{"formula": "cubic Cs2KAlCl6", "sg": "Fm-3m", "xc": "TASK", "computed smallest valence-to-conduction band gap at the same k-point [eV]": 7.497}
{"formula": "Nb3CrC4", "sg": "Pm-3m", "case": "+2% biaxial strain in the (001) plane, other dimensions held", "xc": "LDA (VWN)", "total magnetic moment per atom [μB/atom]": 0.25}
{"formula": "antifluorite Na2Se", "sg": "Fm-3m", "xc": "r²SCAN", "average lattice thermal conductivity at room temperature [W/(m K)]": 5.611, "isotopically pure lattice thermal conductivity κ_pure at room temperature, averaged over x, y and z [W/(m K)]": 5.685}
{"formula": "trigonal TaWSe2Te2", "sg": "P3m1", "xc": "MS-PBEl", "density of states within about 0.2 eV of the Fermi energy [states/eV per atom]": 0.494}
{"formula": "monoclinic WMo2STe4Se", "sg": "Cm", "xc": "r²SCAN+rVV10", "ΔEf [eV per atom]": -0.42}
{"formula": "rhombohedral NaRhF6", "sg": "R-3", "xc": "WC", "density of states within about 0.2 eV of the Fermi energy [states/eV per atom]": 0.881, "spin polarisation near the Fermi level [%]": -99.99, "largest on-site spin moment [μ_B]": 1.120}
{"formula": "monoclinic LaAlSeS", "sg": "Pm", "xc": "TASK", "electron effective mass m* [m0]": 0.48}
{"formula": "hexagonal Y3IrNi2Al3", "sg": "P-62m", "case": "on the lattice of Y3IrPd2Al3", "xc": "SCAN", "density of states within about 0.2 eV of the Fermi energy [states/eV per atom]": 0.760}
{"formula": "tetragonal CsSn4Bi3", "sg": "P4/mmm", "xc": "PET-MAD-S 1.6 (machine-learned potential)", "remark": "doubtful: it relaxed to a cell whose proportions differ from the given one's by over 8%", "elastic stiffness c11 [GPa]": 51.59, "elastic stiffness c12 [GPa]": 23.88, "elastic stiffness c13 [GPa]": 14.57, "elastic stiffness c33 [GPa]": 16.74, "elastic stiffness c44 [GPa]": 1.50}
{"formula": "CdZn2Se3", "sg": "Imm2", "xc": "GGA-PBEsol", "remark": "doubtful", "relative permittivity εr (electronic contribution, averaged over directions)": 7.685, "n∞ (orientational average)": 2.772}
{"formula": "ZnS", "sg": "P3m1", "case": "+2% biaxial strain in the (11-20) plane", "expt.": "unstrained ZnS (sphalerite, F-43m): band gap = 3.6 eV (at Γ)", "xc": "HSE", "computed electronic band gap [eV]": 3.18}
{"formula": "rhombohedral Sc2GeSe4", "sg": "R-3m", "xc": "PET-OMat-S+D3(BJ) (machine-learned potential)", "remark": "without LO-TO splitting", "ω_max(Γ) [cm-1]": 290}